| crystal | space group | system | theory | remark | formation energy from the elements [eV per atom] | measured |
|---|---|---|---|---|---|---|
| Sn<sub>2</sub>CdSeTe<sub>2</sub> | P3m1 | - | PET-OMat-S (machine-learned potential) | - | -0.34 | - |
| Pt<sub>3</sub>Se<sub>4</sub>Te<sub>2</sub> | P-3m1 | - | GGA-PBE | doubtful: it includes the strain energy of another functional's geometry | -0.33 | - |
| T2-MgAl<sub>2</sub>C<sub>2</sub> | - | - | GGA-PBE | - | -0.11 | - |
| ZrTiH2 | Pmmm | - | SevenNet-0 (machine-learned potential) | - | -0.39 | - |
| CoNiSi<sub>2</sub> | Pmn2<sub>1</sub> | - | GGA-PBEsol | - | -0.62 | - |
| ScBi<sub>2</sub>FeO<sub>6</sub> | C2/m | - | vdW-DF-cx | - | -1.84 | - |
| MgNb2 | P63/mmc | - | MACE-MPA-0 (machine-learned potential) | - | 0.34 | - |
| RuNi2Si6 | P-3m1 | - | PET-OMat-S (machine-learned potential) | - | -0.35 | - |
| CdTiSb<sub>2</sub> | R3m | - | PW91 | doubtful: it includes the strain energy of another functional's geometry | 0.13 | - |
| Zr<sub>2</sub>HfCN<sub>2</sub> | I4/mmm | - | WC | doubtful: it includes the strain energy of another functional's geometry | -1.66 | - |
| GeSb2Se2Te2 | I-4m2 | - | LDA | - | -0.06 | - |
| ZrGe3O8 | P2/c | P2/c order with 50% unlike pairs | GGA-PBE | doubtful: it includes the strain energy of another functional's geometry | -1.96 | - |
| Pt4Au3Ag2Sn3 | P-3m1 | - | GGA-PBEsol | - | -0.17 | - |
| Ni<sub>3</sub>In<sub>5</sub>Al | P3m1 | - | GGA-PBEsol | - | -0.17 | - |
| YGa<sub>2</sub>N<sub>3</sub> | P3m1 | - | PET-MAD-S 1.6+D3(BJ) (machine-learned potential) | - | -0.90 | - |
| sulvanite-type Cu3TaS4 | P-43m | - | TPSS | - | -0.54 | - |
| TaAl | Cmmm | - | GGA-PBEsol | - | -0.20 | TaAl (phase not stated): formation enthalpy -19.2 kcal/mol (298 K) |
| CrCoB<sub>8</sub> | C2/m | - | GGA-PBE | - | -0.13 | - |
| PbSnPBi | R3m | - | PBE+D3(BJ) | - | 0.17 | - |
| Ti<sub>3</sub>SnC<sub>4</sub> | P-43m | - | PET-OMat-S (machine-learned potential) | - | 0.10 | - |
| CdCu4O5 | I-4m2 | - | rSCAN | doubtful: it includes the strain energy of another functional's geometry | -0.65 | - |
| YScInN<sub>3</sub> | Cm | - | GGA-PBEsol | - | -1.24 | - |
| PbCdSe2 | Pmn21 | - | GGA-PBEsol | - | -0.46 | - |
| Cr2Te3 | R-3 | - | PET-OMat-S (machine-learned potential) | - | -0.21 | - |